Simulation summary

Compound & Case & Functional & Si-O bond length (min) [Å] & Maximum Si–O bond length [Å] & r(Si-C) [Å] & Height relative to the topmost heavy atom of the surface before adsorption [Å] \\
\hline
(2×2)-O_hcp/Ru(0001) at θ_O = 0.25 & Si atom (bonded to 3 O and C) of intact adsorbed (3-aminopropyl)triethoxysilane, adsorbed at a surface density of 0.57 × 10¹⁴ per cm² & r2SCAN+rVV10 & 1.63 & 1.67 & 1.87 & 2.2 \\